| compound | symmetry | system | functional | result |
|---|---|---|---|---|
| ordered Si0.5Ge0.5 | #156 | - | LDA | lowest optical phonon at the zone centre (negative if imaginary) 57.30 cm⁻¹ |
| intermetallic MoPt2Zn | #123 | in the unit cell of MoRh2Zn | HSE06 | lowest optical phonon at the zone centre (negative if imaginary) 112.0 cm⁻¹ |
| intermetallic CaLaYAg | #99 | - | optPBE-vdW | lowest optical phonon at the zone centre (negative if imaginary) 66.77 cm⁻¹ |
| WC | Cmcm | on the lattice of WB | PET-MAD-S 1.6 (machine-learned potential) | lowest optical phonon at the zone centre (negative if imaginary) 59.57 cm⁻¹ |
| GeInNaO4 | #82 | - | PBEsol | lowest optical phonon at the zone centre (negative if imaginary) 129.9 cm⁻¹; mean electronic relative permittivity 3.134; long-wavelength refractive index (mean over directions) 1.770; birefringence (extraordinary less ordinary index) 0.075 |
| NaBiHf2O6 | Imm2 | - | HSE06 | lowest optical phonon at the zone centre (negative if imaginary) 32.98 cm⁻¹ |
| BrCs2F5KMo | #107 | +1.5% (001) biaxial strain | r2SCAN | lowest optical phonon at the zone centre (negative if imaginary) 45.78 cm⁻¹ |
| S2SeTeZn4 | #82 | - | PET-MAD-S 1.6 (machine-learned potential) | lowest optical phonon at the zone centre (negative if imaginary) 75.73 cm⁻¹; mean lattice thermal conductivity at 300 K 14.53 W/(m K); lattice thermal conductivity across the c axis at 300 K 14.53 W/(m K); lattice thermal conductivity along the c axis at 300 K 14.55 W/(m K); mean lattice thermal conductivity at 300 K with a single isotope of each element 15.51 W/(m K) |
| CaClCsS | #160 | - | r2SCAN+rVV10 | lowest optical phonon at the zone centre (negative if imaginary) 75.29 cm⁻¹ |
| LiLu2TaO6 | P21/c | - | PBEsol | lowest optical phonon at the zone centre (negative if imaginary) 53.74 cm⁻¹; mean electronic relative permittivity 4.537; long-wavelength refractive index (mean over directions) 2.130 |
| intermetallic MoNi5 | #65 | - | EAM (force field) | lowest optical phonon at the zone centre (negative if imaginary) 164.7 cm⁻¹ |
| rhombohedral BN | - | +2% (0001) biaxial strain | rev-vdW-DF2 | lowest optical phonon at the zone centre (negative if imaginary) 747.5 cm⁻¹ |